Simulation summary

## CuCd2InSe4 (Cm), (010) surface, 10.5 Å film
vdW-DF2 results
ionization energy: 5.27 eV

## CoAuCu4Sn6 (P-3m1), (10-10) surface, 3.5 Å film
r2SCAN results
remark: doubtful
largest spin moment on one atom: 1.620 μB